| Crystal | Functional | Remark | Work per unit area to separate the interface into two free surfaces [J/m²] |
|---|---|---|---|
| P63/mmc Ti2InN(0001) on P21/c LaTaO4(100), fit 2 | r2SCAN+rVV10 | this method failed a lab check: work of separation | 1.95 |